orthorhombic Mo7Al5N14 (#20), (201) surface / r2SCAN / E_surf 2.42 J/m^2
tetragonal GaIn2Os (#136), (101) surface / r2SCAN+rVV10 (remark: may be polar) / E_surf 1.50 J/m^2
hexagonal Rh2ErSi3 (#191), (10-11) surface / PBEsol / E_surf 1.57 J/m^2
tetragonal Os2ThP2 (#129), (112) surface / r2SCAN / E_surf 1.56 J/m^2